DFT results

| Crystal | Symmetry | System | Theory | Remark | Result |
|---|---|---|---|---|---|
| Zn2AgZr3 | P4mm | - | PBEsol+SOC | - | D(E) averaged from about 0.2 eV below to about 0.2 eV above E_F 0.695 states/eV per atom |
| PbLi2Br4 | C2/m | - | r²SCAN | - | ρ_calc 4.205 g/cm^3; average nearest-neighbor distance ⟨d_NN⟩ 2.591 angstrom; a 13.92 angstrom; b-axis length 4.442 angstrom; unit cell dimension c 7.112 angstrom; lattice parameter β (conventional cell) 103.9 deg |
| NaBC | P63/mmc | +3% biaxial strain in the (0001) plane | r²SCAN+D3(BJ)-ATM | - | calculated direct gap E_g,dir 1.594 eV |
| Al3CuTi2 | Cmmm | - | GGA-PBEsol | - | D(E) averaged from about 0.2 eV below to about 0.2 eV above E_F 0.547 states/eV per atom; shear modulus (VRH average) 78.59 GPa; aggregate Young's modulus Y (VRH) 194.4 GPa; unscreened plasma energy averaged over polarisation directions 3.444 eV; product of resistivity and electron mean free path, averaged over directions 16.45 10⁻¹⁶ Ω m²; ν_VRH 0.237 |
| TiVB2 | Amm2 | under 10 GPa pressure | HSE | - | frequency of the lowest Γ-point optical mode (negative values denote imaginary frequencies) 329.6 cm⁻¹ |
| Mg2SrAs2O8 | R-3 | - | AM05 | - | relative permittivity ε_r (electronic contribution, averaged over directions) 3.168; n_∞ (orientational average) 1.780; optical birefringence (extraordinary minus ordinary) -0.016 |
| ScOBr | C2/m | - | r²SCAN+D3(BJ) | - | ρ_calc 3.976 g/cm^3; average nearest-neighbor distance ⟨d_NN⟩ 2.331 angstrom; a 17.84 angstrom; b-axis length 3.749 angstrom; unit cell dimension c 7.049 angstrom; lattice parameter β (conventional cell) 93.54 deg |
| Be2SSe | I-42d | under 12 GPa pressure | GGA-PBEsol | - | volume 14 Å³ per atom |
| NiAuYGe2 | I-4m2 | - | GGA-PBEsol | without LO-TO splitting | ω_max(Γ) 278 cm⁻¹ |
| BeCdSn2SbAs3 | Cm | -2.4% biaxial strain in the (001) plane | HSE | doubtful: the gap is so narrow that the bands may be crossed or inverted | calculated direct gap E_g,dir 0.410 eV |
| Al5NiY | P4/mmm | - | HSE | doubtful: it includes the strain energy of another functional's geometry | formation energy per atom -0.5 eV per atom |
| Al4Ni3Pt | Cmmm | - | GGA-PBEsol | without LO-TO splitting | ω_max(Γ) 388 cm⁻¹ |
| PdGe | P2_13 | - | HSE12s | without LO-TO splitting | ω_max(Γ) 173 cm⁻¹ |
| SnSi7 | P3m1 | - | r²SCAN | - | volume 22 Å³ per atom |
| Nb4CuGaC2 | P-6m2 | - | r²SCAN | - | formation energy per atom -0.5 eV per atom |
| ZrHfCSb | P-6m2 | - | optB86b-vdW | - | formation energy per atom -0.9 eV per atom |
| VWTe4 | Amm2 | - | r²SCAN+rVV10 | - | a 14.08 angstrom; b-axis length 3.570 angstrom; unit cell dimension c 6.182 angstrom; ρ_calc 7.964 g/cm^3; average nearest-neighbor distance ⟨d_NN⟩ 2.713 angstrom; average nearest-neighbor distance around V (CN = 6) 2.699 angstrom |
| HfGe2Si3N8 | R-3m | - | r²SCAN | without LO-TO splitting | ω_max(Γ) 915 cm⁻¹ |
| Mg2SeTe | P4/mmm | - | DD-PBE0 | - | calculated direct gap E_g,dir 1.644 eV |
| Pb4Sn2S2Te3Se | C2 | - | HSE12 | - | volume 31 Å³ per atom |
| Al3PtRu2 | Cmmm | - | MS-B86bl | - | D(E) averaged from about 0.2 eV below to about 0.2 eV above E_F 0.240 states/eV per atom |
| SnGe2Si5 | Pmm2 | under biaxial strain of -3.6% in the (100) plane, other dimensions fixed | GGA-PBEsol | - | frequency of the lowest Γ-point optical mode (negative values denote imaginary frequencies) 56.46 cm⁻¹ |
| Au4H4SeS3 | Cm | - | HSE06+D3(BJ) | - | formation energy per atom -0.1 eV per atom |
| BaCaSi | Pnma | - | GGA-PBEsol | - | shear modulus (VRH average) 19.46 GPa; aggregate Young's modulus Y (VRH) 48.94 GPa; ν_VRH 0.258; longitudinal acoustic velocity (polycrystalline average) 4.075 km/s; v_t (polycrystal) 2.329 km/s; Debye temperature (elastic) 243.4 K |